With a mean-field microkinetic model on RPBE//rev-vdW-DF2 (worse than guessing on published processes), we obtain for thermal ALD of Rh on Rh(111) using sequential exposures to Rh(acac)(CO)$_2$, HI and H$_2$ (doses: 10 Pa for 2 s then 100 Pa for 10 s then 100 Pa for 10 s, with 5 s purges, acac: acetylacetonate) (remark: this model missed its lab check; the model has no sink for the precursor's carbon, so any that stays limits growth; saturation is unsure, as dense layers rebuild the surface; no growth of Rh, with solid C favoured; that may be false, as this functional puts deposition too far uphill) a net Rh loading per cycle at T = 100 °C of 0.042 atoms/nm².